Simulation summary

Q: What does HSEsol give for Pb2HgBr4 (C2/m, monoclinic)?
A: The calculated direct band gap is 2.007 eV.

Q: What does HSE06 give for an Al substitutional on B (AlB) in Pd6La2B (R-3m, rhombohedral) (1 out of 4)?
A: The ΔE_sub is -1.33 eV.

Task: estimate the HSE06 result for a neutral Sn monovacancy (VSn) in SnAg7 (Fm-3m, cubic) (in the tin-rich limit, using a cell of 32 atoms) (remark: doubtful: it includes the strain energy of another functional's geometry).
Answer: E_form 1.15 eV

Task: estimate the PBEsol+DMFT result for a Hg substitutional on Au (HgAu) in AuPt6Rh (P4/mmm, tetragonal) (1 out of 4).
Answer: largest local d moment surviving at long times in the paramagnet 0.433 μ_B and largest instantaneous d-shell moment m_inst 1.324 μ_B